First-principles data

compound; space group; system; theory; remark; result
InGaPSb; Pmm2, orthorhombic; -; DFT-PBEsol; doubtful: it includes the strain energy of another functional's geometry; formation energy -0.13 eV atom⁻¹
PbMgCdSn₂S₅; Amm2, orthorhombic; -; DFT-r2SCAN; -; calculated VBM–CBM gap 0.00 eV
Ge₂Si₃; R3̄m, rhombohedral; -; DFT-r2SCAN; -; conduction-band effective mass 0.26 m_0
chromium molybdenum oxide (CrMoO₆); -; isolated sheet; DFT (LDA); -; calculated VBM–CBM gap 0.00 eV